{"formula": "SnCuO2", "sg": "P4mm, #99", "case": "two-dimensional crystal, layer count 2", "xc": "PBE+D3(BJ)", "density of states within about 0.2 eV of the Fermi level [states/eV per atom]": 0.280}
{"formula": "SiGe3C4", "sg": "P-43m, #215", "xc": "DFT-PBE", "volume [Å³ per atom]": 11.8}
{"formula": "Pt3Li3ZnSn", "sg": "Pmm2, #25", "xc": "DFT (LDA)", "calculated band gap [eV]": 0.00}
{"formula": "inverse Heusler Mn2CoSi (110)", "case": "6.0 Å thick film", "xc": "DFT (r2SCAN)", "density of states within about 0.2 eV of the Fermi level [states/eV per atom]": 0.562, "spin polarisation near the Fermi level [%]": -13.23, "largest spin moment on one atom [μB]": 3.563}